First-principles data

| Compound | Symmetry | Functional | Result |
|---|---|---|---|
| Br6 Cs1 Fr2 K3 | C2/m | GGA-PBEsol | low-frequency dielectric constant 5.8 |
| BaAs2B2O7 | R32 | B1WC | calculated energy gap 4.98 eV |